## adsorbate-free Cu(111) surface, ordered monolayer of the alkyne C10H18 (R-C≡CH → RCC* + ½ H2, R = octyl), molecular coverage 4.55 nm⁻², 1 per periodic cell
rev-vdW-DF2 results
number of gauche defects in the tails: 0 per cell
mean count of surface attachment bonds: 3 per molecule
average C–Cu bond length (molecule–surface): 2.05 Å

## adsorbate-free W(110) surface, ordered monolayer of the amine C8H19N (R-NH2 → RNH2*, R = octyl), molecular coverage 4.72 nm⁻², 1 per periodic cell
rev-vdW-DF2 results
number of gauche defects in the tails: 0 per cell
mean count of surface attachment bonds: 1 per molecule
bond distance between the adsorbate N and the surface W: 2.31 Å

## alpha-phase Al2O3 with a clean exposed (0001) plane, ordered monolayer of the sulfonic acid C10H5F17O3S (R-SO3H → RSO3* + H*, R = 1H,1H,2H,2H-perfluorodecyl, H* on a surface anion), molecular coverage 2.56 nm⁻², 1 per periodic cell
rev-vdW-DF2 results
number of gauche defects in the tails: 0 per cell
mean count of surface attachment bonds: 2 per molecule
average O–Al bond length (molecule–surface): 1.88 Å

## bare m-HfO2(001) surface, ordered monolayer of the thiol C11H24S (R-SH → RS* + H*, R = undecyl, H* on a surface anion), molecular coverage 2.53 nm⁻², 2 per periodic cell
rev-vdW-DF2 results
remark: includes a rearrangement of the surface
number of gauche defects in the tails: 0 per cell
mean count of surface attachment bonds: 1 per molecule
average S–Hf bond length (molecule–surface): 2.50 Å